{"formula": "Nb₃Co₂In₃", "sg": "#189", "xc": "HSE06", "average DOS within approximately ±0.2 eV of the Fermi level [states/eV per atom]": 0.316, "degree of spin polarisation around E_F [%]": 27.26, "highest spin magnetic moment among all atomic sites [μB]": 1.616}
{"formula": "SrPd₂SiAs", "sg": "#107", "xc": "LDA", "average DOS within approximately ±0.2 eV of the Fermi level [states/eV per atom]": 0.465}
{"formula": "Sc2TeS", "sg": "R3m", "case": "+2% biaxial strain in the (11-20) plane, other dimensions held", "xc": "PBEsol", "remark": "doubtful: the average over energy may be far from the value at the Fermi level itself, and can even change the other way", "average DOS within approximately ±0.2 eV of the Fermi level [states/eV per atom]": 0.232}
{"formula": "CrB-type YSi", "case": "under uniaxial strain of +1.6% in the [100] direction", "xc": "OFR2", "average DOS within approximately ±0.2 eV of the Fermi level [states/eV per atom]": 0.500, "⟨v_F⟩ [10⁵ m/s]": 4.542, "E_strained − E_unstrained [meV/atom]": 2.196, "tension-positive uniaxial stress [GPa]": 2.247}
{"formula": "InB₃N₂As₂", "sg": "#156", "xc": "r²SCAN+SOC", "average DOS within approximately ±0.2 eV of the Fermi level [states/eV per atom]": 0.056}
{"formula": "NbAgNi4", "sg": "F-43m", "xc": "WC", "average DOS within approximately ±0.2 eV of the Fermi level [states/eV per atom]": 0.675}
{"formula": "Ca4Cu3AuGa2", "sg": "Cm", "xc": "BEEF-vdW", "average DOS within approximately ±0.2 eV of the Fermi level [states/eV per atom]": 0.482}
{"formula": "CoBiS", "sg": "Pmn21", "xc": "WC", "average DOS within approximately ±0.2 eV of the Fermi level [states/eV per atom]": 0.398}
{"formula": "Ag₂CdGeS₂Te₂", "sg": "#42", "xc": "MS0", "average DOS within approximately ±0.2 eV of the Fermi level [states/eV per atom]": 0.059}
{"formula": "HfAgIn", "sg": "P63/mmc", "xc": "PBEsol", "average DOS within approximately ±0.2 eV of the Fermi level [states/eV per atom]": 0.689, "modulus of rigidity (Hill average) [GPa]": 53.44, "Young's modulus (Voigt–Reuss–Hill average) [GPa]": 138.9, "elastic stiffness constant C11 [GPa]": 198.6, "elastic stiffness constant C12 [GPa]": 94.11, "elastic stiffness constant C13 [GPa]": 68.79}
{"formula": "GeCu₃", "sg": "#194", "xc": "LDA", "average DOS within approximately ±0.2 eV of the Fermi level [states/eV per atom]": 0.269}
{"formula": "La₂PdGa", "sg": "#38", "xc": "OFR2", "remark": "doubtful: it relaxed to a cell whose proportions differ from the given one's by over 8%", "average DOS within approximately ±0.2 eV of the Fermi level [states/eV per atom]": 1.093, "⟨v_F⟩ [10⁵ m/s]": 2.316}
{"formula": "InSn", "sg": "#59", "xc": "PBEsol", "average DOS within approximately ±0.2 eV of the Fermi level [states/eV per atom]": 0.467, "orientationally averaged unscreened plasma frequency [eV]": 9.424, "(ρλ)_avg over directions [10⁻¹⁶ Ω m²]": 7.551}
{"formula": "MoP", "sg": "#187", "case": "sheared by +1.5% between the [112̄0] and [11̄00] axes", "xc": "PBEsol", "average DOS within approximately ±0.2 eV of the Fermi level [states/eV per atom]": 0.388, "⟨v_F⟩ [10⁵ m/s]": 6.238, "orientationally averaged unscreened plasma frequency [eV]": 5.559, "(ρλ)_avg over directions [10⁻¹⁶ Ω m²]": 10.95, "E_strained − E_unstrained [meV/atom]": 1.167, "shear stress τ [GPa]": 1.741}
{"formula": "MgTiCu4", "sg": "F-43m", "xc": "HSE06", "average DOS within approximately ±0.2 eV of the Fermi level [states/eV per atom]": 0.392}
{"formula": "Nb₇Cu", "sg": "#123", "case": "lattice parameters set to Nb₇Au values", "xc": "r²SCAN", "remark": "doubtful: the average over energy may be far from the value at the Fermi level itself, and can even change the other way", "average DOS within approximately ±0.2 eV of the Fermi level [states/eV per atom]": 1.011}
{"formula": "TiPdP", "sg": "#189", "case": "lattice parameters set to ScPdP values", "xc": "r²SCAN+rVV10", "average DOS within approximately ±0.2 eV of the Fermi level [states/eV per atom]": 0.899}
{"formula": "TiW6", "sg": "R-3m", "xc": "HSE12s", "average DOS within approximately ±0.2 eV of the Fermi level [states/eV per atom]": 0.341}
{"formula": "ScIrCoIn", "sg": "F-43m", "xc": "optB86b-vdW", "average DOS within approximately ±0.2 eV of the Fermi level [states/eV per atom]": 0.416, "⟨v_F⟩ [10⁵ m/s]": 2.935}
{"formula": "Cr₂Mn", "sg": "#63", "xc": "PBEsol", "average DOS within approximately ±0.2 eV of the Fermi level [states/eV per atom]": 1.224}
{"formula": "NaCl-type GaTe", "xc": "WC", "average DOS within approximately ±0.2 eV of the Fermi level [states/eV per atom]": 0.416, "⟨v_F⟩ [10⁵ m/s]": 11.06}
{"formula": "CrGa", "sg": "#63", "xc": "PBEsol", "average DOS within approximately ±0.2 eV of the Fermi level [states/eV per atom]": 0.947, "⟨v_F⟩ [10⁵ m/s]": 2.239, "degree of spin polarisation around E_F [%]": 41.47, "highest spin magnetic moment among all atomic sites [μB]": 0.779}
{"formula": "Sc₃Bi₂", "sg": "#166", "xc": "r²SCAN", "average DOS within approximately ±0.2 eV of the Fermi level [states/eV per atom]": 1.036}
{"formula": "Sr2OsGa", "sg": "R3m", "xc": "r²SCAN+SOC", "average DOS within approximately ±0.2 eV of the Fermi level [states/eV per atom]": 0.717}